Calculated properties

r²SCAN+rVV10 predicts that the etch step (*O)2SnF2 + HF(g) + H2O(g) → (*O)SnF3···*OH + H2O(g) (HF adding across the Sn-O back bond, with H2O as the proton's relay; once the site has reacted with 1 HF; Sn in place of the reacting Si atom; the site also has a dative bond to *OH) on α-cristobalite SiO2(101) with 4.9 single silanols per nm² (1.63 nm² cell) (remark: a lower adsorbed state, with the proton already passed, may exist) has a ZPVE correction to ΔE_coads of the two molecules in the pre-reaction state of 0.15 eV.